According to HISS, Y3Rh3In2 in P6_3/mcm, hexagonal has a mean density of states in a window of roughly ±0.4 eV centred on E_F of 0.471 states/eV per atom.
According to DFT-HSE06, Pb_Ga (next to 3 As and 1 P) in Ga7P4As3 in Imm2, orthorhombic (substitution level 1/14) (remark: doubtful: it includes the strain energy of another functional's geometry) has a substitutional energy of 2.38 eV.
According to PET-OMAD-S (machine-learned potential), Zn6Se5Te in P31m, trigonal has a C44 of 22.33 GPa, a ν_VRH of 0.305, a longitudinal acoustic velocity (polycrystalline average) of 4.168 km/s, a v_t (polycrystal) of 2.205 km/s and a Debye temperature (elastic) of 257.1 K.
According to HSE12s, half-Heusler MnPtSn in F-43m has a computed band gap of 0.00 eV.
According to DFT (LDA), dicalcium germanate (Ca2GeO4) in Fddd, orthorhombic has a conduction-band effective mass of 0.42 m_0.
At the AM05 level, a neutral C vacancy in Ge6SiC in P1 (32-atom cell, from the pure elements) (remark: doubtful: it includes the strain energy of another functional's geometry) shows a ΔE_f of -1.70 eV.
According to r²SCAN+rVV10, LiAgPbMnCl6 in R3, rhombohedral has a formation energy from the elements of -1.46 eV/atom.
At the DFT-r2SCAN level, neutral Lu_i in monoclinic lutetium(III) oxide (simulation box of 30 atoms) shows a maximum atomic displacement in the host lattice of 0.496 angstrom.
At the N12 level, CdMg2Zn2O5 in C2 shows an optical absorption threshold at 10 per micron of 3.010 eV, a spectral reflectance at 589 nm of 13.53 %, a refractive index at a wavelength of 589 nm of 2.126, a 589 nm extinction coefficient of 0.251, a refractive index at a wavelength of 193 nm of 2.009 and a 193 nm extinction coefficient of 0.530.
At the DFT-r2SCAN level, ordered PbHgSe0.5S1.5 in P3m1, trigonal shows a conduction-band effective mass of 0.19 m_0.
According to DFT-r2SCAN, the (001) surface of Ir2Ni in I4/mmm (10.8 Å film) has a work function φ of 5.68 eV.
According to DFT-HSE06, a (111)-oriented surface of Ni6In2N in Fm-3m, cubic (d_slab = 13.0 Å) (remark: doubtful: it includes the strain energy of another functional's geometry) has a specific surface energy of 1.43 J m⁻².
According to PET-OMAD-S (machine-learned potential), Tl2CdGeSe4 in I-42m, tetragonal has a volume per atom of 26.3 Å³/atom.
At the DFT (LDA) level, a (001)-oriented surface of SrMgAu in Pnma, orthorhombic (d_slab = 8.9 Å) shows a computed band gap of 0.00 eV.
According to HSE03+SOC, Ag2HgSiSSe3 in Cm, monoclinic has a computed largest gap near E_F of 0.838 eV and a computed ε(lowest unoccupied) − ε(highest occupied) of 0.838 eV.
At the rMS-RPBEl level, neutral O_i in RaHfO3 in Pm-3m, cubic (supercell size: 35 atoms, reference: pure elements) (remark: doubtful: it includes the strain energy of another functional's geometry) shows a ΔE_f of 4.16 eV.